Calculated properties

cubic C4 Hf1 Sn3 (P-43m, cubic) | PET-OMat-S (machine-learned potential) | formation energy from the elements: 0.54 eV/atom
Li18Si3Ge5 (P3m1) | PW91 | atomic volume: 15.6 Å³ per atom
InAs, (110) film, about 9 Å thick, with N for the outermost As | HSE06@PBE (remark: doubtful: the gap is so narrow that the bands may be crossed or inverted) | computed Eg (direct): 0.080 eV
In3P2Sb (P3m1), Bi substituting for Sb, 1 in 4 | DFT (PBE) | energy of substitution: 0.45 eV
MgZn3SnSiO8 (R3m) | DFT (PBEsol) | K0: 170 GPa
pyrite-type CuS2, (001) slab, slab thickness = 5.7 Å | PBE+D3 (remark: doubtful: it includes the strain energy of another functional's geometry) | surface energy: 0.51 J m-2
TaWMo2Se8 (Pmm2), neutral Ta-on-Mo antisite (site 2 of 2), 24-atom cell | PBE+D3(BJ) | mean outward displacement of first-shell atoms from the defect site: 0.029 angstrom | displacement d_max of the most displaced host atom: 0.032 angstrom
Ge2SiN4 (R3m), neutral Si vacancy (4-fold site), 28-atom cell, from the pure elements | LAK (remark: doubtful: it includes the strain energy of another functional's geometry) | formation enthalpy: 9.31 eV
rutile-type CaBr2 (P42/mnm), (001) surface, 8.8 Å film | DFT (PBEsol) | electron affinity: 1.74 eV
HfZrTaSe6, neutral Se vacancy (next to 2 Hf and 1 Ta) in a sheet, 27-atom cell | DFT (PBEsol) | height difference Δz between the highest and lowest atoms: 3.463 angstrom | mean outward displacement of first-shell atoms from the defect site: 0.332 angstrom | displacement d_max of the most displaced host atom: 0.410 angstrom
tetragonal ordered Si0.25Ge0.75O2 (P-4m2, tetragonal) | HSE06@PBE | computed energy band gap: 5.44 eV
orthorhombic Al4 Ni1 Ti1 (Amm2, orthorhombic) | PET-OMat-S (machine-learned potential) | formation energy from the elements: -0.38 eV/atom